Computed values

| compound | symmetry | system | experiment | method | remark | electron affinity [eV] |
|---|---|---|---|---|---|---|
| PtPBr | P3m1 | sheet, 2 layers | - | rSCAN | doubtful | 4.5 |
| β-trisilicon tetranitride | - | (0001) slab, slab thickness = 7.2 Å | Si3N4 (amorphous): electron affinity = 2.1 eV | PBEsol+D3(BJ) | - | 3.9 |
| ilmenite sodium metaantimonate | #148 | (11-20) slab, slab thickness = 8.0 Å | - | DFT (LDA) | - | 5.2 |
| In3PAs2 | I-4m2 | (100) surface, 6.4 Å film | - | DFT-PBEsol | - | 4.6 |
| ferroelectric LiTaO3 | R3c | (11-20) surface, 7.8 Å film | - | DFT-PBE | - | 3.9 |
| AlGaN2 | #123 | (110) slab, slab thickness = 10.3 Å | - | BLYP | - | 3.4 |
| wurtzite AlN | P63mc | (10-10) surface, 10.8 Å film | AlN (P63mc): electron affinity = 1.9 eV | DFT-PBEsol | - | 3.0 |
| 2H-WSSe | P63mc | sheet, 1 layer | - | PBE+D3(BJ) | doubtful | 3.2 |
| S3Se2Zn5 | #5 | (100) slab, slab thickness = 8.6 Å | - | DFT-PBEsol | - | 4.2 |
| PbSe | - | sheet | - | HSE06@PBE | - | 3.0 |
| boron nitride (BN) | #216 | (110) slab, slab thickness = 9.0 Å | BN (cubic, F-43m): electron affinity = -0.3 eV | HSE06@PBE | - | 3.8 |
| AlAs3GaIn | - | film with its surfaces parallel to the (11-20) planes, thickness t ≈ 8 Å (ordered-cell indices), N substitution at the outermost As sites | - | DFT-PBE | - | 4.0 |
| B4 magnesia | - | (10-10) slab, slab thickness = 11.4 Å | MgO (Fm-3m): electron affinity = 1 eV | DFT (r2SCAN) | - | 2.1 |
| Al4As2InP3 | #8 | (010) slab, slab thickness = 4.0 Å | - | DFT-PBE | - | 3.7 |
| CdGeI4 | #6 | free-standing 2D crystal, 2L | - | DFT (LDA) | - | 4.3 |
| 3R-WS2 | R3m | sheet, 5 layers | - | PBE+D3(BJ) | doubtful | 3.9 |
| chalcopyrite copper indium disulfide | - | (110) slab, slab thickness = 7.9 Å | CuInS2 (chalcopyrite, I-42d): electron affinity = 4.04 eV | DFT (r2SCAN) | - | 4.3 |
| Ge2STe | #8 | (010) slab, slab thickness = 16.1 Å | - | DFT-PBE | - | 4.0 |
| HfTiO4 | Pc | (010) surface, 10.5 Å film | - | LAK | - | 4.6 |
| chromium trichloride (CrCl3) | - | free-standing 2D crystal | - | PW91 | - | 5.1 |
| SSeSn2 | #166 | (11-20) slab, slab thickness = 4.1 Å | - | DFT-PBEsol | - | 3.6 |
| Cu2O3Sr | #65 | (100) slab, slab thickness = 4.0 Å | - | DFT-PBE | - | 4.5 |
| CoMgO2 | #31 | (100) slab, slab thickness = 9.8 Å | - | DFT (r2SCAN) | not the ground state | 3.2 |
| BaZn2As2 | Pnma | (010) surface, 4.2 Å film | - | DFT (LDA) | - | 3.1 |
| As2Be2Mg | #164 | (11-20) slab, slab thickness = 3.8 Å | - | DFT (r2SCAN) | - | 3.3 |
| chalcopyrite silver indium diselenide | - | (110) slab, slab thickness = 4.3 Å | - | PBE+D3 | - | 3.7 |
| rock-salt lithium bromide | #225 | (001) slab, slab thickness = 13.5 Å | - | DFT (LDA) | - | 1.8 |
| As3Cd4Rb | #166 | (11-20) slab, slab thickness = 8.9 Å | - | DFT-PBE | - | 3.7 |
| B2CSe | #160 | free-standing 2D crystal, 2L | - | DFT (LDA) | doubtful | 4.0 |
| antifluorite dimagnesium germanide | - | (111) slab, slab thickness = 14.7 Å | - | DFT-PBEsol | - | 2.9 |
| GeSb2Se2Te2 | R3m | sheet, 1 layer | - | rev-vdW-DF2 | doubtful | 4.9 |
| indium(II) telluride (InTe) | #160 | free-standing 2D crystal, 3L | - | PBE+D3(BJ) | doubtful | 4.2 |